DFT results

VCrB (vanadium chromium boride) in Ima2 | hybrid DFT (HSE06) | mean density of states in a window of roughly ±0.4 eV centred on E_F 0.351 states/eV per atom | max. Γ phonon freq. (computed cell) 687.0 cm⁻¹
Ti2Pt2S3Se5 in Pm, +0.75% uniaxial strain along [001] | optB86b-vdW | mean density of states in a window of roughly ±0.4 eV centred on E_F 0.310 states/eV per atom
PdIn in R-3m | hybrid DFT (HSE06) | mean density of states in a window of roughly ±0.4 eV centred on E_F 0.260 states/eV per atom
La₃YPSbBi₂ in Pm | DFT (PBEsol) | mean density of states in a window of roughly ±0.4 eV centred on E_F 0.249 states/eV per atom | max. Γ phonon freq. (computed cell) 208.2 cm⁻¹ | formation energy referenced to the P2/m phases of La₄PSbBi₂ and Y₄PSbBi₂ 3.851 meV/atom